compound, symmetry, functional, result
C16H11Cl2CuN3O2, P-1, r2SCAN+rVV10, Vzz(Cu) -10.6 ×10²¹ V/m²; ηQ(Cu) 0.49; magnitude of the Cu quadrupole coupling constant 56.5 MHz; highest Cu NQR frequency 29.4 MHz
IrPSeS3, C2/m, r2SCAN+rVV10, Vzz(P) 2.94 ×10²¹ V/m²; ηQ(P) 0.84; Vzz(Se) 32.1 ×10²¹ V/m²; ηQ(Se) 0.50
NiTa2Se4S2, C2/m, r2SCAN+rVV10, Vzz(Ni) -8.80 ×10²¹ V/m²; ηQ(Ni) 0.25; magnitude of the Ni quadrupole coupling constant 34.5 MHz; highest Ni NQR frequency 17.4 MHz; Vzz(Ta) -10.3 ×10²¹ V/m²; ηQ(Ta) 0.99
La4FeZn, C2/c, r²SCAN, Vzz(Fe) -1.68 ×10²¹ V/m²; ηQ(Fe) 0.98; Vzz(Zn) -2.51 ×10²¹ V/m²; ηQ(Zn) 0.74; magnitude of the Zn quadrupole coupling constant 7.39 MHz; highest Zn NQR frequency 2.04 MHz
NdBi2O4Cl, P4/mmm, r²SCAN, Vzz(Bi) -22.1 ×10²¹ V/m²; ηQ(Bi) 0.00; magnitude of the Bi quadrupole coupling constant 225 MHz; highest Bi NQR frequency 37.5 MHz; Vzz(O) 7.47 ×10²¹ V/m²; ηQ(O) 0.92
RbAuH, Cmmm, r2SCAN+rVV10, Vzz(Rb) 2.73 ×10²¹ V/m²; ηQ(Rb) 0.47; magnitude of the Rb quadrupole coupling constant 8.83 MHz; highest Rb NQR frequency 4.57 MHz; Vzz(H) 0.92 ×10²¹ V/m²; ηQ(H) 0.02
IrInF6, C2/m, r2SCAN+rVV10, Vzz(In) 10.4 ×10²¹ V/m²; ηQ(In) 0.76; magnitude of the In quadrupole coupling constant 195 MHz; highest In NQR frequency 30.9 MHz
Ag5F2, C2/m, r²SCAN, Vzz(F) 8.37 ×10²¹ V/m²; ηQ(F) 0.14
BaSiP2, I-42d, r2SCAN+rVV10, Vzz(P) 6.23 ×10²¹ V/m²; ηQ(P) 0.50
WLa3O6Cl3, P63/m, r²SCAN, Vzz(O) 3.69 ×10²¹ V/m²; ηQ(O) 0.85; magnitude of the O quadrupole coupling constant 2.28 MHz; highest O NQR frequency 0.619 MHz; Vzz(Cl) -3.32 ×10²¹ V/m²; ηQ(Cl) 0.50
ThSe2I2, P-1, r2SCAN+rVV10, Vzz(Th) 1.99 ×10²¹ V/m²; ηQ(Th) 0.70; magnitude of the Th quadrupole coupling constant 150 MHz; highest Th NQR frequency 41.6 MHz
SnAg2BaTe3S, P1, r2SCAN+rVV10, Vzz(S) 11.5 ×10²¹ V/m²; ηQ(S) 0.69; magnitude of the S quadrupole coupling constant 19.3 MHz; highest S NQR frequency 10.4 MHz
SiPN3, P21, r²SCAN, Vzz(Si) -4.44 ×10²¹ V/m²; ηQ(Si) 0.48; Vzz(P) -5.70 ×10²¹ V/m²; ηQ(P) 0.23
Sr3Al2Ge4, C2/m, r²SCAN, Vzz(Al) 0.39 ×10²¹ V/m²; ηQ(Al) 0.39; magnitude of the Al quadrupole coupling constant 1.39 MHz; highest Al NQR frequency 0.404 MHz
TaMg2AcN4, Pmn21, r²SCAN, Vzz(Mg) 0.91 ×10²¹ V/m²; ηQ(Mg) 0.61; magnitude of the Mg quadrupole coupling constant 4.36 MHz; highest Mg NQR frequency 1.23 MHz; Vzz(Ac) 23.9 ×10²¹ V/m²; ηQ(Ac) 0.30
CdS (cadmium(II) sulfide), P42/mnm, r2SCAN+rVV10, Vzz(Cd) 5.15 ×10²¹ V/m²; ηQ(Cd) 0.27; Vzz(S) -2.18 ×10²¹ V/m²; ηQ(S) 0.45; magnitude of the S quadrupole coupling constant 3.65 MHz; highest S NQR frequency 1.89 MHz
SnAgSrTe3, P21/m, r2SCAN+rVV10, Vzz(Ag) 2.21 ×10²¹ V/m²; ηQ(Ag) 0.54; Vzz(Sr) 1.81 ×10²¹ V/m²; ηQ(Sr) 0.08; magnitude of the Sr quadrupole coupling constant 13.3 MHz; highest Sr NQR frequency 2.22 MHz
Pd2TaTi3, P4/mmm, r²SCAN, Vzz(Ta) 15.5 ×10²¹ V/m²; ηQ(Ta) 0.04; magnitude of the Ta quadrupole coupling constant 1191 MHz; highest Ta NQR frequency 255 MHz; Vzz(Pd) -5.08 ×10²¹ V/m²; ηQ(Pd) 0.04
Mg3MnO4, I4/mmm, r2SCAN+U, Vzz(Mn) 2.61 ×10²¹ V/m²; ηQ(Mn) 0.00; magnitude of the Mn quadrupole coupling constant 20.8 MHz; highest Mn NQR frequency 6.25 MHz
GaNi3Li2O8, C2/m, r2SCAN+U, Vzz(Li) -0.015 ×10²¹ V/m²; ηQ(Li) 0.18; magnitude of the Li quadrupole coupling constant 0.015 MHz; highest Li NQR frequency 0.007 MHz; Vzz(Ga) -5.03 ×10²¹ V/m²; ηQ(Ga) 0.60
PtLa2As, Cmcm, r2SCAN+rVV10, Vzz(As) 1.24 ×10²¹ V/m²; ηQ(As) 0.91; magnitude of the As quadrupole coupling constant 9.31 MHz; highest As NQR frequency 5.26 MHz
buetschliite (K2CaC2O6), -, r²SCAN, Vzz(K) 2.26 ×10²¹ V/m²; ηQ(K) 0.00; magnitude of the K quadrupole coupling constant 3.30 MHz; highest K NQR frequency 1.65 MHz; Vzz(Ca) 0.00 ×10²¹ V/m²; Vzz(C) 3.12 ×10²¹ V/m²
TaBaH7, P21, r²SCAN, Vzz(Ba) -6.63 ×10²¹ V/m²; ηQ(Ba) 0.60; magnitude of the Ba quadrupole coupling constant 37.8 MHz; highest Ba NQR frequency 20.0 MHz; Vzz(Ta) -20.7 ×10²¹ V/m²; ηQ(Ta) 0.34
In2Pd5Y, I4/mmm, r²SCAN, Vzz(Y) -0.69 ×10²¹ V/m²; ηQ(Y) 0.00; Vzz(In) -6.21 ×10²¹ V/m²; ηQ(In) 0.00; magnitude of the In quadrupole coupling constant 116 MHz; highest In NQR frequency 19.3 MHz